Compound; System; Functional; Remark; Result
parallel bilayer of H-MoTe2 midway between AbA BcB and AbA CaC stacking; sites lettered from the bottom, anions in capitals, doped by two symmetric gates, carriers at 300 K, atoms held fixed; r2SCAN+rVV10; not checked against measurements; "electronic free energy relative to AbA BcB stacking with 3×10¹³ holes per cm² 18.64 meV per unit cell; electronic free energy relative to AbA BcB stacking with 1×10¹³ holes per cm² 18.55 meV per unit cell; electronic free energy relative to AbA BcB stacking with 0.3×10¹³ holes per cm² 18.45 meV per unit cell; electronic free energy relative to AbA BcB stacking with no carriers 18.39 meV per unit cell; electronic free energy relative to AbA BcB stacking with 0.3×10¹³ electrons per cm² 18.41 meV per unit cell; electronic free energy relative to AbA BcB stacking with 1×10¹³ electrons per cm² 18.41 meV per unit cell"
O vacancy near the amorphous Al2O3/amorphous SiO2 interface; 4.5 Å into the amorphous SiO2 from interface 2, at a site bonded to 2 Si; HSE06; "one site in one model; a metastable level; not converged with the cell's size; this method missed its lab check; includes rebonding"; "vertical level above valence band of amorphous Al2O3 (charge +2 to +1) 5.30 eV; relaxation energy after the vertical transition (charge +2 to +1) 2.27 eV; vertical level above valence band of amorphous Al2O3 (charge +1 to +2) 0.73 eV; relaxation energy after the vertical transition (charge +1 to +2) 2.30 eV; mass-weighted displacement ΔQ between the charge states (+2/+1) 12.7 amu^½ Å"
Al(CH3CH(CH2)CH3)2Cl adsorbed on Al-terminated θ-CuAl2(001); -; rev-vdW-DF2; -; "shortest bond from adsorbate Al to surface Al 2.83 Å; shortest bond from adsorbate Cl to surface Al 2.39 Å; Al-C bond length within the adsorbate 2.00 Å; longest C-C bond length within the adsorbate 1.54 Å; Al-Cl bond length within the adsorbate 2.33 Å"
reaction SiH3SiH* → SiH3* + SiH* on Si/Ti-terminated C54-TiSi2(131) (axes a < b < c); -; r2SCAN+rVV10//rev-vdW-DF2; "not checked against measurements; an adsorbate has partly split"; reaction energy (each species adsorbed separately) -0.71 eV